DFT results

- rutile SnO₂, O vacancy diffusion, +2 charge state: HSE (remark: not checked against measurements) migration barrier (one hop, over the shortest distance, 2.61 Å) 0.90 eV
- zinc-blende ZnS, Mnᵢ migration, +2 charge state, unpaired electrons: 5: CCSD(T) embedded in RPA+ (remark: this method missed its lab check) migration barrier (in all three dimensions) 0.90 eV
- GeO2, C migration by the interstitial mechanism, α-quartz, charge 0: RPA+ on r2SCAN's orbitals (remark: this method missed its lab check) migration barrier (along [0 0 1]) 2.99 eV
- BaPd₂InGa (space group P4/nmm, No. 129), Ba vacancy diffusion, path: the easiest: r2SCAN on a learned potential's paths migration barrier 2.07 eV
- α-quartz SiO₂, Caᵢ migration, +2 charge state: HSE migration barrier (along [0 0 1]) 0.30 eV
- anatase TiO₂, Hf–vacancy pair moving on the Ti sublattice, -4 charge state: RPA+ on r2SCAN's orbitals (remark: The r2SCAN search in 216 sites also met a path whose top is at only about 2.3 eV; this method missed its lab check) migration barrier (within the (1 0 -1) plane) 2.75 eV
- diamond-cubic Si, C–vacancy pair moving on the Si sublattice, neutral, unpaired electrons: 2: RPA+ on r2SCAN's orbitals (remark: If the spin changes on the way, to 0 unpaired electrons, the barrier in r2SCAN could be as low as 2.46 eV; If the spin changes on the way, to 0 unpaired electrons, the barrier in HSE06 could be as low as 2.37 eV; r2SCAN's gap at that k-point is only 0.47 eV in one structure, and the RPA is unsure at small gaps; The program warned of lost_moment; this method missed its lab check) migration barrier (in all three dimensions) 2.47 eV
- 4H-SiC, Fᵢ migration, -1 charge state: r²SCAN (remark: this method missed its lab check) migration barrier (within the (0 0 1) plane) 2.44 eV
- HfZrO4 (space group Pc), Cu migration by the interstitial mechanism, ordered ferroelectric, charge +2, unpaired electrons: 1: r²SCAN migration barrier (along [1 0 0]) 1.84 eV, upper bound on the migration barrier (within the (0 1 0) plane) 2.20 eV, upper bound on the migration barrier (in all three dimensions) 3.45 eV
- La₂W₃O₁₂ (space group C2/c, No. 15), La vacancy diffusion, ion charge: 3, path: the easiest: r2SCAN on a learned potential's paths migration barrier 1.59 eV
- GaP (space group F-43m), B migration by the vacancy mechanism, zinc-blende, on Ga's site, paired with a vacancy of Ga, charge -3: HSE (remark: The lowest form's or the saddle's largest moves, in the smaller cell and then in HSE06, add up to over 0.8 Å, so HSE06's value is less sure) migration barrier (in all three dimensions) 3.34 eV, top of the highest hop in which the guest moves 3.34 eV
- rock-salt TiC, Au–vacancy pair moving on the Ti sublattice: r²SCAN (remark: The search reached its limit of time before it had tried every likely hop, so a lower path is likelier than usual; The C atoms round a vacancy of Ti can bond to each other in many ways, of which a search meets only some) migration barrier (in all three dimensions) 6.40 eV
- fcc Au, Zr–vacancy pair moving on the Au sublattice: r²SCAN migration barrier (in all three dimensions) 1.28 eV, top of the highest hop in which the guest moves 1.28 eV, activation energy of diffusion 1.62 eV, vacancy formation energy 0.46 eV, solute-vacancy binding energy (positive if they attract) 0.12 eV
- La2O3, Ca migration by the interstitial mechanism, hexagonal, charge +2: r²SCAN (remark: this method missed its lab check) migration barrier (within the (0 0 1) plane) 1.44 eV
- C, Ni migration by the interstitial mechanism, diamond-cubic, charge 0: HSE migration barrier (in all three dimensions) 0.48 eV
- Si3N4, Ag migration by the interstitial mechanism, β-phase, charge 0, unpaired electrons: 1: HSE (remark: this method missed its lab check) migration barrier (along [0 0 1]) 0.07 eV
- zinc-blende ZnSe, Ruᵢ migration, neutral, unpaired electrons: 2: RPA+ on HSE06's orbitals (remark: this method missed its lab check) migration barrier (in all three dimensions) 0.83 eV
- zinc-blende BN, Asᵢ migration, +5 charge state: HSE (remark: In r2SCAN a form with the displaced host atom further from the guest, or the host further rearranged, lies up to 1.0 eV below the lowest compact form; this method missed its lab check) migration barrier (in all three dimensions) 7.41 eV
- Sr₂Ga₃Si (space group Fmmm, No. 69), Sr vacancy diffusion, path: the easiest: r2SCAN on a learned potential's paths migration barrier 1.44 eV
- wurtzite GaN, Niᵢ migration, +2 charge state, unpaired electrons: 2: HSE migration barrier (within the (0 0 1) plane) 1.68 eV
- Zr₁₁Os₄ (space group Fm3̄m, No. 225), Zrᵢ migration, path: the easiest: r2SCAN on a learned potential's paths migration barrier 1.01 eV
- wurtzite BeO, Inᵢ migration, +1 charge state: HSE migration barrier (in all three dimensions) 2.30 eV
- orthorhombic Si₂N₂O, Hᵢ migration, +1 charge state: HSE migration barrier (along [0 0 1]) 1.59 eV
- θ-Al₂O₃, Naᵢ migration, +1 charge state: r²SCAN migration barrier (along [0 1 0]) 0.37 eV, upper bound on the migration barrier (within the (1 0 0) plane) 2.03 eV, upper bound on the migration barrier (in all three dimensions) 2.29 eV